Simulation summary

hydroxylated wurtzite ZnO(0001), with 5.6 bridging OH per nm², Si atom (in Cl2HSi; bonded to H and 2 Cl, and to O of the surface) of reacted SiHCl3 (split into Cl2HSi (on O) and Cl (on Zn)), coverage 0.92 per nm² | HSE06 ΔSCF on r2SCAN+rVV10 geometries (remark: its lab check passed, but had no case like this; the slab has an unscreened polarization field; the slab's own field lowers the top's lines by roughly 0.2 eV against the substrate's; other products may be lower) | binding energy E_b of the silicon 2p3/2 level with respect to the vacuum level of the surface without adsorbates (calibrated to one measured line) 105.84 eV
zirconium diboride (P6/mmm), interstitial Sn diffusion | optB86b-vdW on r2SCAN geometries (remark: not checked against measurements) | energy of the true interstitial relative to the lowest-energy configuration, in which it occupies a host site 4.43 eV
diffusion of the interstitial N along the coincidence interface of Al3Sc(111) with N-terminated WC-type TaN(0001), lattices matched 1:4 by surface cells, in-plane rotation 0°, TaN lattice strained to fit by -1.6% and -1.6% | RPBE (remark: the same calculation in r2SCAN missed its lab check; an idealized interface) | migration activation energy E_a,m parallel to [10-1] 0.51 eV | migration activation energy E_a,m parallel to [-12-1] 0.51 eV | migration barrier along the easiest direction, referenced to bulk -0.39 eV | migration barrier in the easiest direction minus the bulk's, plus the segregation energy -0.68 eV
amorphous In-Ga-Zn-O (In:Ga:Zn = 2:2:1), random O atom, non-defective | r2SCAN with half a core hole (remark: such values missed their lab check; a learned potential made the glass) | 64-site mean of the normalised first moment M_1/M_0 of the O K-edge XAS (528–548 eV integration window, 1 eV broadening, calibrated against the measured ZnO peak) 538.76 eV | lowest O K-edge XAS centroid among 64 sites (528–548 eV window, 1 eV broadening, aligned to the experimental peak of ZnO) 538.13 eV | spectral centre of mass of the O K-edge absorption (528 to 548 eV, 1 eV smearing, calibrated using the measured peak of ZnO, maximum among 64 sites) 539.53 eV | 1σ spread of the O K-edge absorption centroid over 64 sites 0.31 eV | site-averaged O K-edge NEXAFS centroid for the 11 atoms with a first coordination shell of 2 In and 1 Ga (528–548 eV window, 1 eV broadening, calibrated to the experimental peak position of ZnO) 538.57 eV | O K-edge XAS centroid (528–548 eV, 1 eV broadening, calibrated to the measured ZnO peak, averaged over the 5 O sites bonded to 2 In, 1 Ga and 1 Zn) 538.89 eV
clean, OH-free siloxane surface of α-quartz SiO2(0001), reaction H2 → H* + H* (dissociative adsorption), in-plane supercell area of 1.44 nm² | transition-state theory on rev-vdW-DF2//r2SCAN+rVV10 (remark: r2SCAN+rVV10 missed its lab check on barriers; another bond may react more easily; may be largely strain) | log10 of the barrier-crossing rate in s⁻¹ per vacant site from the gas phase at 100 °C and 1 Torr -40.8 | log10 of the barrier-crossing rate in s⁻¹ per vacant site from the gas phase at 200 °C and 1 Torr -31.3 | log10 of the barrier-crossing rate in s⁻¹ per vacant site from the gas phase at 300 °C and 1 Torr -25.1 | log10 of the barrier-crossing rate in s⁻¹ per vacant site from the gas phase at 400 °C and 1 Torr -20.8
H2(ads) + Cl(ads) → HCl(ads) + H(ads) on Al-terminated Ni2Al3(10-11) | harmonic transition-state theory on r2SCAN+rVV10//rev-vdW-DF2 (remark: the same calculation in rev-vdW-DF2 missed its lab check on barriers) | log10(k_f/s⁻¹) at 200 °C, per site at unit coverages -5.1 | log10(k_f/s⁻¹) at 300 °C, per site at unit coverages -2.6 | log10(k_f/s⁻¹) at 400 °C, per site at unit coverages -0.8 | log10 of the reverse reaction rate per site in s⁻¹ at unit coverages and 300 °C 11.9
hydrolysis of the Hf–O bond in the HfO2 cluster model Hf(OH)3-OHf(OH)3 by H2O in aqueous solution, without additional explicit water molecules, etchant 1 mol L⁻¹, hydrolysis route | LC-ωPBE-D3(BJ)/SMD//B3LYP-D4 (remark: this method missed its lab check; the change with temperature is unreliable; the metal has fewer neighbors than in many solids, so may react far more easily than its film; the metal may hold too few waters; ωB97M-V's barriers on metals are below measured ones; forms with a further bridge, which can be much lower, were left out) | log10 of the Eyring rate constant per bond (s⁻¹) in pure water at 80 °C 5.3 | log10 of the Eyring rate constant per bond (s⁻¹) in pure water at 160 °C 6.7
zinc-blende InP (F-43m), O on P's site next to P on In's site, charge +1, C3v symmetry, local vibrational mode: the 2nd highest of 7 found about its light atoms, 2-fold degenerate | HSE06 at r2SCAN's lattice (remark: further local modes may be missing) | harmonic mode frequency ω (64-site supercell, Brillouin zone sampled at one point) 403 cm-1
GaN(10-10) with one fluorine (F) on each top Ga and one H on each top N, in which 6.1 N per nm² are replaced by 3 F each, reaction N(surface) + 3/2 F2(g) → 3 F(surface) + 1/2 N2(g), surface area of 0.99 nm² per cell | r2SCAN+rVV10 (remark: not checked against measurements) | mean reaction energy between zero coverage and this coverage -9.48 eV
RuCl4 adsorbed on Ru/Si-terminated CsCl-type RuSi(110) precovered with 16.5 Ru per nm², in-plane cell area 0.97 nm² | RPBE//rev-vdW-DF2 (remark: the same calculation in rev-vdW-DF2 missed its lab check on clean surfaces; the program warned about an electronic state; an adsorbed state may be short-lived; it may split as it lands) | adsorption energy (negative values indicate binding) -4.91 eV | coverage-induced change in adsorption energy from the clean surface (positive if weaker) -2.58 eV
aqueous cleavage of the Si-C bond of SiF3-CH=CH2 (a cluster model of a low-k film, as made or after a plasma) by water, associative mechanism, in pure water, 3 extra water molecules treated explicitly | ωB97M-V/C-PCM//B3LYP-D4 (remark: this method missed its lab check) | G_rel of the reactant complex (RC) at 25 °C, with the infinitely separated reactants set to zero 28.7 kJ mol⁻¹ | Gibbs energy of activation Δ‡G for TS1 measured from the isolated reactants (formation of the Si-O bond, 25 °C) 33.6 kJ mol⁻¹ | ΔG of the first intermediate (adduct) vs. separated reactants at 25 °C 28.0 kJ mol⁻¹ | relative Gibbs energy of TS2 (hydrogen transfer, 25 °C, separated reactants as zero) 31.0 kJ mol⁻¹ | ΔG(IM2) relative to isolated reactants (adduct, T = 25 °C) 35.4 kJ mol⁻¹ | Gibbs energy of the third transition state relative to the separated reactants (Si-O forms, Si-C breaks and 2 H transfers, 25 °C) 124.5 kJ/mol
In_3/NH-TiN(111) (full NH layer on the next N sites), non-reacted adsorption configuration | r2SCAN+rVV10 (remark: this method missed its lab check; an idealized termination) | E_upright/heaped − E_flat 0.22 eV
the transition state of the gas-phase silylation WBr5 + SiHCl3 → W(SiCl3)Br4 + HBr, doublet path | ωB97X-D3(BJ) | incipient H–Br bond distance 1.68 angstrom | Mayer bond order of the developing hydrogen–bromine bond 0.46
ordered Mg0.5Zn0.5O (Pmc2_1), P on the O site (P_O), ordered alloy, 2a site coordinated by 2 Mg and 2 Zn at an average distance of 1.98 Å, under the growth conditions most favorable for this defect, Δμ_P = -1.41 eV and Δμ_O = -3.28 eV relative to the elemental phases | r2SCAN with HSE06 band edges (remark: the host itself is unstable; the chemical potentials are unsure; an unsure finite-size correction; not checked against measurements) | formation energy at the VBM for charge state +6 -4.29 eV | formation energy at the VBM for charge state +5 -4.62 eV | formation energy at the VBM for charge state +4 -2.43 eV | formation energy at the VBM for charge state +3 -1.10 eV
W (Im-3m), adsorbed atomic N on the (110) surface, unreconstructed, with the step along [1-11], on the vicinal (5 4 -1) surface with terraces 11.6 Å wide, one N per 8.2 Å of step, with N at the step, bonded to 2 W of the step's edge and 1 W of the terrace | DFT (PBEsol) | vertical position with respect to the bulk-terminated step edge (positive upward) 1.00 angstrom | lateral offset from the unrelaxed step edge toward the lower terrace -0.84 angstrom | shortest nitrogen-tungsten distance 1.98 angstrom
wurtzite AlN (P63mc), Hf on Al's site next to Y on Al's site, charge 0, spin 1/2, about C1 symmetry, nucleus: N with 3 Al at 1.87 to 1.89 Å and 1 Hf at 2.10 Å, 2.1 Å from the atom with the most spin | PBEsol on HSE06 geometries | ¹⁴N isotropic hyperfine coupling constant 12.4 MHz | axial part b of the ¹⁴N hyperfine interaction (A∥ = a_iso + 2b) 1.58 MHz | ¹⁴N nuclear quadrupole coupling constant -0.82 MHz | atomic spin population (Voronoi partitioning) 0.037 electrons
pristine monoclinic HfO2(-111), C atom (bonded to H and 2 C, and to Hf of the surface; one of 3 alike) of intact adsorbed MgCp2, at a coverage of 0.76/nm² | r2SCAN+rVV10 (remark: partly dissociated, with a bond stretched by over 18%) | d(C–H) 1.08 angstrom | shortest C–C bond 1.41 angstrom | largest bond length d(C–C) 1.42 angstrom | d(C–Hf_surf) 2.69 angstrom | height above the topmost non-hydrogen atom of the adsorbate-free surface 1.4 angstrom
reaction Ir(acac)(CO)2(g) + 27/2 O3(g) → Ir(s) + 7 CO2(g) + 27/2 O2(g) + 7/2 H2O(g), acac: acetylacetonate | ωB97M-V with measured sublimation enthalpies (remark: this method missed its lab check) | heat of reaction at 298 K (ΔH) -55.40 eV
OOH adsorbed on Mo(110) with a precoverage of 2.9 (CH3)3CN nm⁻², in-plane cell area 1.75 nm² | rev-vdW-DF2 (remark: an adsorbed state may be short-lived; only a state on top of the layer, and a chemisorbed one may have been missed) | net adsorbate charge (Bader partitioning of the electron density) -0.33 e | ΔΦ (after minus before adsorption) 0.38 eV | highest harmonic vibrational frequency of the adsorbate 3510 cm-1
Si2CN4 (Aea2), Re on Si's site, with the pure elements as reservoirs | rev-vdW-DF2 with HSE06 band edges (remark: not checked against measurements) | energy of defect formation with the Fermi level at the gap centre 5.97 eV | defect charge state q (E_F at midgap) 0.00 e
adsorbate-free GaAs(001) with the c(4×4)α structure, reaction CCl4(g) → CCl3* + Cl* (dissociative adsorption; CCl3 goes to the As atom and Cl to the Ga atom) at the two atoms of one dimer (bare Ga and bare As), dimer in the middle position of its block, in-plane cell area 1.28 nm² | r2SCAN+rVV10 | d(C–As) at the TS (bond formed) 4.22 angstrom | d(Cl–Ga) at the TS (bond formed) 2.36 angstrom | TS bond length of the C–Cl bond that is cleaved 2.21 angstrom | lower limit of the transition-state imaginary frequency 253 cm-1
substitutionally Mo-doped MgZnO2 (Pmc21, 12.5% of Mg sites, 2.6×10²¹ cm⁻³), ordered alloy, periodic array of neutral dopants, at the undoped r2SCAN lattice, site symmetry 1, no spin-orbit coupling | LAK on r2SCAN geometries (remark: not checked against measurements; the host is distorted throughout the cell; another form is close in energy, and other methods may prefer it) | supercell magnetic moment per dopant atom 2 μ_B | site-projected magnetic moment of Mo 1.67 μ_B | magnetic moment on the neighbours of Mo 0.16 μ_B
a-Ga-Zn-O (cation ratio Ga:Zn = 5:1), Ga atom (bonded to 4 O; 3.80 Å from the defect) at an O vacancy holding two H (charge +2; as one H on metal and a hydroxyl; the missing O was bonded to 3 Ga; nearest metals Ga at 1.9 Å, Ga at 2.0 Å, Ga at 2.1 Å, Zn at 3.0 Å and Ga at 3.1 Å) | LAK on r2SCAN geometries (remark: such values missed their lab check; a learned potential made the glass) | quadrupole interaction constant C_Q of the ⁷¹Ga nucleus 14.6 MHz
reaction AlH(CH3)2* → Al(CH3)2* + H* on Al-terminated γ-TiAl(110) precovered with 3.7 CH3CH(CH3)O per nm², in-plane cell area 1.37 nm² | harmonic transition-state theory on optB88-vdW//rev-vdW-DF2 (remark: the same calculation in rev-vdW-DF2 missed its lab check on clean surfaces' barriers; the layer rearranges into a higher form than its reference, and a lower one may exist; the search may have missed a lower arrangement of the layer; the barrier may be far too high, as the top wasn't joined to the reactant; any barrier to entering the layer is left out; no saddle, as the path falls straight to the products; further bonds break past the saddle) | log10 of the unblocked reaction probability per gas-surface encounter at 300 °C (no blocking by the layer) 0.0
the aqueous cleavage of the Si-H bond of SiH3-H by water (helped by NH3), 3 further explicit waters, etchant at 1 mol/L, associative path | PBE0-D3(BJ)/SMD//B3LYP-D4 (remark: this method missed its lab check; the change with temperature is unreliable; rough, as its top isn't a saddle) | lg(k/s⁻¹) per bond from Eyring theory at 80 °C and c(etchant) = 1 mol/L -1.5
a-Ga-Zn-O (cation ratio Ga:Zn = 1:2), Zn atom (bonded to 4 O; 3.70 Å from the defect) at an O vacancy holding one H (charge -1; as H on metal; the missing O was bonded to 1 Ga and 2 Zn; nearest metals Zn at 1.5 Å, Ga at 1.6 Å, Zn at 1.9 Å, Ga at 3.2 Å and Zn at 3.2 Å) | DFT (r2SCAN) (remark: not checked against measurements; a learned potential made the glass; metals trap two of the electrons, and in HSE06 such forms are almost never as stable as charge +1; without the cell's charged background, about 0.2 eV higher per unit of positive charge; with the core hole its sign may differ) | Zn 1s binding energy shift without final-state effects, relative to the Zn average in the defect-free film -0.14 eV | change in the atom's initial-state Zn 1s binding energy on introducing the defect -0.15 eV
gas-phase dissociative ionization e⁻ + As(OH)(OiPr)2 → As(OiPr)2⁺ + OH + 2 e⁻ | ωB97M-V//ωB97X-D3(BJ) (remark: not checked against measurements) | thermochemical onset at 0 K 10.46 eV
gas-phase ligand-exchange intermediate for WCl6 + Al(N(CH3)2)3 → W(N(CH3)2)Cl5 + Al(N(CH3)2)2Cl, singlet, with both the reactant and the product bonds | ωB97M-V//ωB97X-D3(BJ) (remark: not checked against measurements) | enthalpy relative to the separated reactants at 298 K -58.3 kJ mol⁻¹
gaseous TaOF2, name: difluorooxotantalum | binary-encounter-Bethe (BEB) theory on G0W0 levels//ωB97X-D3(BJ) (remark: not checked against measurements) | total electron-impact ionization cross section Q_ion(70 eV) 7.89 Å² | total electron-impact ionization cross section Q_ion(100 eV) 8.18 Å² | total electron-impact ionization cross section Q_ion(200 eV) 7.19 Å² | total electron-impact ionization cross section Q_ion(500 eV) 4.60 Å² | total electron-impact ionization cross section Q_ion(1000 eV) 2.89 Å²
titanium trialuminide (I4/mmm), iodine trapped by the titanium vacancy, I coordinated by 3 Ti and 9 Al, one Al displaced from its lattice site onto the Ti sublattice | DFT (r2SCAN) (remark: rough, from a coarse k-mesh) | relaxation volume 11.9 Å3
product complex of the gas-phase ligand exchange Rh(acac)(cod) + SiCl4 → Rh(cod)Cl + SiCl3OC(CH3)(CHC(CH3)(O)), singlet; acac: acetylacetonate, cod: 1,5-cyclooctadiene | ωB97X-D3(BJ) | silicon–oxygen distance for the bond that the reaction forms 1.77 angstrom | silicon-oxygen bond order from Mayer analysis for the bond that the reaction forms 1.68
amorphous In-Ga-Zn-O (In:Ga:Zn = 1:4:1), Ga atom (bonded to 4 O; 3.09 Å from the defect) at interstitial H (charge -1; as H on metal; nearest metals Ga at 1.7 Å, Zn at 1.8 Å, Ga at 2.8 Å, Ga at 3.0 Å and Ga at 3.1 Å) | LAK on r2SCAN geometries (remark: such values missed their lab check; a learned potential made the glass; usually not the lowest form at this charge) | quadrupole interaction constant C_Q of the ⁷¹Ga nucleus 13.9 MHz